Simulation summary

According to PBE, fluorite magnesium difluoride (space group Fm-3m, No. 225) (-2% uniaxial strain along [110]) has a lowest optical phonon frequency at Γ (imaginary shown as negative) of 199.8 cm^-1.
According to PBE+D3(BJ), CdI2-type hafnium(IV) sulfide (-3% biaxial strain in the (0001) plane) has a lowest optical phonon frequency at Γ (imaginary shown as negative) of 158.1 cm^-1.
At the rigid-ion Morse (force field) level, TiSiO4 (space group Cmmm) (+1% biaxial strain in the (010) plane) shows a lowest optical phonon frequency at Γ (imaginary shown as negative) of -88.90 cm^-1.
In the lab, Li2CO3 (C2/c) shows a refractive index of 1.43 (monoclinic, at 589 nm, lower of two listed values). At the PBEsol level, zabuyelite (dilithium carbonate) shows a lowest optical phonon frequency at Γ (imaginary shown as negative) of 91.23 cm^-1, an average high-frequency dielectric constant of 2.452 and a static refractive index n(0) averaged over directions of 1.566.
At the PET-MAD-S 1.6 (machine-learned potential) level, rock-salt rubidium fluoride (space group Fm-3m, No. 225) (-2% biaxial strain in the (110) plane) shows a lowest optical phonon frequency at Γ (imaginary shown as negative) of 156.4 cm^-1.
At the GFN1-xTB (tight binding) level, ordered In0.4Ga0.6P (space group R3m, No. 160) (at 2 GPa) shows a lowest optical phonon frequency at Γ (imaginary shown as negative) of 34.19 cm^-1.
At the MACE-MPA-0 (machine-learned potential) level, Pt3Ta3Ge2Si (space group P-6, No. 174) shows a lowest optical phonon frequency at Γ (imaginary shown as negative) of 44.67 cm^-1.
According to r2SCAN, InScYN3 (space group I4mm, No. 107) (-2% biaxial strain in the (100) plane) has a lowest optical phonon frequency at Γ (imaginary shown as negative) of 115.8 cm^-1.
According to PBE, tetragonal zirconium oxide sulfide has a lowest optical phonon frequency at Γ (imaginary shown as negative) of 161.0 cm^-1.
According to r2SCAN+rVV10, Ti2ZrPb3O9 (space group Cmmm, No. 65) has a lowest optical phonon frequency at Γ (imaginary shown as negative) of -183.6 cm^-1.
At the MACE-MPA-0 (machine-learned potential) level, Co4NbTi (space group F-43m, No. 216) shows a lowest optical phonon frequency at Γ (imaginary shown as negative) of 69.99 cm^-1.
At the PBEsol level, ordered AlAs0.5Sb0.5 (space group P3m1, No. 156) (-2% biaxial strain in the (0001) plane) shows a lowest optical phonon frequency at Γ (imaginary shown as negative) of 50.74 cm^-1.
According to PET-OMAD-S+D3(BJ) (machine-learned potential), ordered AlTe0.5Se0.25S0.25 (space group P3m1, No. 156) (on the lattice of Ga4Te2SeS) has a lowest optical phonon frequency at Γ (imaginary shown as negative) of 32.65 cm^-1.
At the PET-OMAD-S (machine-learned potential) level, niobium monophosphide (space group I41md, No. 109) shows a lowest optical phonon frequency at Γ (imaginary shown as negative) of 170.1 cm^-1.
According to rigid-ion Morse (force field), Mg4Zn3O7 (space group R-3m) (R-3m order with 43% unlike pairs) has a lowest optical phonon frequency at Γ (imaginary shown as negative) of 78.59 cm^-1.
According to PET-MAD-S 1.6 (machine-learned potential), WMoO6 (space group P4/mmm) has a lowest optical phonon frequency at Γ (imaginary shown as negative) of -345.0 cm^-1.